First-principles data

Experimentally, unstrained ZnTiO3 (R-3) has a band gap of 3.1 eV. Within PBEsol+U, zinc metatitanate (space group P-1) (biaxial ε_∥ = +1%, (001) plane) is found to have a computed E_g of 3.81 eV.

Within GGA-PBEsol, Ge2N2O (space group Cc) is found to have a computed E_g of 2.58 eV.

Within HSE06+D3(BJ), Te4As3PI4 (space group P3m1) is found to have a computed E_g of 1.36 eV.

Within r2SCAN+D3(BJ), Mg2Cd2Zn2Se3S3 (space group P1) is found to have a computed E_g of 2.24 eV.

Within HISS+SOC, LiLa2AuO2Te2 (space group P-4m2) is found to have a computed E_g of 2.10 eV.

VTaSi2P2 (space group P4mm) was studied in HSE, where its computed E_g equals 0.00 eV.

Ti2HfSc6Mg3 (space group Cmmm) was studied in HSE, where its computed E_g equals 0.00 eV.

Sc2CF2 (space group R-3m) (biaxial ε_∥ = +1.5%, (0001) plane) was studied in HISS, where its computed E_g equals 2.37 eV.